Crystal	Space group	Theory	Result
trigonal Cs4Zr9N12	P-3m1	r2SCAN+rVV10	volumetric mass density 4.05 g/cm^3; energy above the lowest-energy combination of other phases 22 meV/atom; atomization energy per atom 6.13 eV per atom; Fermi-level density of states 0.26 per eV per atom
(10-14)-oriented rhombohedral TiVN2 surface	R-3m	r²SCAN	work function 3.14 eV
trigonal Al5CO4N	P3	r²SCAN	volumetric mass density 2.91 g/cm^3; energy above the lowest-energy combination of other phases -7 meV/atom; atomization energy per atom 6.15 eV per atom
orthorhombic Ba2PtH4	Pmmn	r2SCAN+rVV10	V/N 18.5 Å^3/atom